aqueous [Ta(C2O4)(OH)3(H2O)] complex, distorted octahedral, singlet, ligand bound by 2 carboxyl O; ligand, in any protonation state: oxalate
functional: ωB97M-V/SMD//B3LYP-D4 with no outer waters
WBI_min(Ta–O_carboxyl): 0.52
largest tantalum–carboxyl oxygen Wiberg bond order: 0.54
minimum tantalum–hydroxide Wiberg bond index: 1.00
largest Wiberg index between tantalum and any coordinated OH⁻: 1.02
tantalum–water Wiberg bond order (WBO): 0.29